Simulation summary

At the r²SCAN+rVV10 level, Mg3(AsO4)2·8H2O [C2/m] shows a mean Bader basin volume (Mg) of 4.6 Å³, a mean Bader basin volume (H) of 1.7 Å³, a mean Bader basin volume (As) of 7.4 Å³ and a mean Bader basin volume (O) of 15.5 Å³.
According to DFT (r2SCAN), the cesium lead zirconium oxide Cs₂PbZrO₄ [Pmmn] has a mean Bader basin volume (Cs) of 35.5 Å³, a mean Bader basin volume (Pb) of 27.9 Å³, a mean Bader basin volume (Zr) of 12.9 Å³ and a mean Bader basin volume (O) of 18.9 Å³.
According to DFT (r2SCAN), the lanthanum nickel copper boride La₂Ni₄CuB₄ [C2/m] has a mean Bader basin volume (La) of 20.0 Å³, a mean Bader basin volume (Ni) of 12.6 Å³, a mean Bader basin volume (Cu) of 15.0 Å³ and a mean Bader basin volume (B) of 9.0 Å³.
According to DFT (r2SCAN), the barium nickel germanide BaNiGe₃ [Cmcm] has a mean Bader basin volume (Ba) of 24.1 Å³, a mean Bader basin volume (Ni) of 15.7 Å³ and a mean Bader basin volume (Ge) of 20.9 Å³.